Simulation summary

| crystal | symmetry | case | theory | remark | result |
|---|---|---|---|---|---|
| Fe2PtAl3 | P4/mmm | - | MACE-MPA-0 (machine-learned potential) | without LO-TO splitting | highest optical phonon frequency at Γ 336 cm^-1 |
| ordered In0.25Al0.75P0.5As0.5 (11-20) | R3m, No. 160 | d_slab = 4.0 Å | HSE06 hybrid DFT | - | E_surf 0.63 J/m^2 |
| Mn3C2 | R-3c, No. 167 | - | PBEsol+DMFT | - | theoretical energy band gap 0.00 eV |
| Ru5Pt | P-62m, No. 189 | - | r2SCAN meta-GGA | - | electronic DOS in a window of about ±0.4 eV centered on the Fermi energy 0.906 states/eV per atom |